Within DFT-PBEsol, Ir2Co2NiAl5 in P2/m is found to have a θD^el of 478.4 K. The point defect Bi_Nb in Pd2Nb in Immm, no. 71 (1 in every 9 substituted) was studied in OFR2, where its DOS near EF (about ±0.4 eV) equals 0.685 states/eV per atom. Within DFT (LDA), Cd2BaCs2O4 in C2/m, no. 12 is found to have a calculated electronic band gap of 1.46 eV. Within HSE12s, the (100) surface of ScGdGe in I4/mmm, no. 139 (slab thickness = 6.3 Å) is found to have a work function of 3.60 eV. BaSb2 in I4_1/amd, no. 141 was studied in MACE-MPA-0 (machine-learned potential), where its bulk modulus K equals 42 GPa. Within HSEsol, a (110) slab of Ag4Au (~9 Å thick ({210} of the parent cubic lattice)) is found to have a DOS near EF (about ±0.2 eV) of 0.237 states/eV per atom. The point defect Te_i× in ordered CdS0.2Te0.8 in I-4m2, no. 119 (30-atom host supercell, chemical potentials taken from the elemental phases) was studied in DFT (LDA) (remark: doubtful: it includes the strain energy of another functional's geometry), where its energy of formation equals 1.54 eV. The (110) surface of Ga4CoSc5 in P4/mmm, no. 123 (slab thickness = 6.8 Å) was studied in DFT (r2SCAN), where its average nearest-neighbor distance ⟨dNN⟩ equals 2.825 Å, its slab thickness between the outermost nuclei equals 4.757 Å and its minimum nearest-neighbour distance equals 2.572 Å. Within HISS, In8FeLa2 in P4/mmm, no. 123 (remark: not the ground state) is found to have a DOS near EF (about ±0.4 eV) of 0.373 states/eV per atom, a DOS spin polarization near EF of -12.32 % and a largest on-site spin moment of 3.278 μ_B. Within r2SCAN-L, CoTa4Si in P4/mcc, no. 124 is found to have a DOS near EF (about ±0.4 eV) of 0.745 states/eV per atom. The (11-20) surface of Ni2Co3Ru2 in R3m, no. 160 (slab thickness = 3.8 Å) was studied in DFT (r2SCAN), where its calculated electronic band gap equals 0.00 eV. Within hybrid DFT (HSE06), a sheet of GeTe (remark: doubtful) is found to have an ionization potential (IP) of 5.81 eV. Within DFT (r2SCAN), the point defect Zn_Al (14-fold site) in Al2CuIr in Cmme, no. 67 (1 in every 24 substituted) is found to have a length of lattice vector a of 5.078 Å, a b-axis length of 8.061 Å, a unit-cell edge length c of 5.192 Å, an average of the 14 shortest interatomic distances from the doping site of 2.761 Å and a volume change per atom of -0.031 %. The point defect Ir_Rh in Rh2RuYC in Cmmm, no. 65 (1 in every 12 substituted) was studied in SG4, where its DOS near EF (about ±0.4 eV) equals 0.529 states/eV per atom. Within MS-B86bl, the (110) surface of Cr3Pd2 in I4/mmm (5.9 Å film) (remark: doubtful: it includes the strain energy of another functional's geometry) is found to have an E_surf of 2.56 J/m2. AlZn3Pt4 in C2/m, no. 12 was studied in DFT-PBEsol (remark: doubtful), where its DOS near EF (about ±0.4 eV) equals 0.193 states/eV per atom. The (110) surface of GaMn2W in P4/mmm, no. 123 (slab thickness = 8.4 Å) was studied in hybrid DFT (HSE06), where its calculated electronic band gap equals 0.00 eV. The (100) surface of Ni2HfSi2 in P4/nmm, no. 129 (slab thickness = 3.7 Å) was studied in hybrid DFT (HSE06) (remark: doubtful), where its DOS near EF (about ±0.2 eV) equals 0.429 states/eV per atom. The (010) surface of Zn2HfO4 in Pbam (14.4 Å film) was studied in DFT (LDA), where its calculated electronic band gap equals 2.73 eV. The point defect V_Pt× (9-fold site) in Pt4Ca3Si2 in C2/m, no. 12 (supercell of 27 atoms) was studied in SCAN+rVV10, where its DOS near EF (about ±0.4 eV) equals 0.450 states/eV per atom. The (10-10) surface of ZnCd5Te6 in P31m, no. 157 (slab thickness = 6.8 Å) was studied in hybrid DFT (HSE06), where its CBM depth below vacuum equals 3.34 eV. The point defect Te_In× in InKTe2 in I4/mcm, no. 140 (supercell of 32 atoms) was studied in PBEsol+SOC, where its net spin magnetic moment per cell equals 0.947 μ_B, its largest on-site spin moment equals 0.183 μ_B and its magnitude of the largest atomic orbital magnetic moment equals 0.016 μ_B. The point defect V_Ti× (site 1 of 3) in Al8TaTi3 in Amm2, no. 38 (36-atom host supercell, chemical potentials taken from the elemental phases) was studied in SCAN+rVV10 (remark: doubtful: it includes the strain energy of another functional's geometry), where its energy of formation equals 2.02 eV. Within PBEsol+DMFT, CrWMn6 in Amm2, no. 38 is found to have a maximum long-time d-shell magnetic moment in the paramagnetic phase of 1.969 μ_B and a largest equal-time local magnetic moment of any d shell of 2.671 μ_B.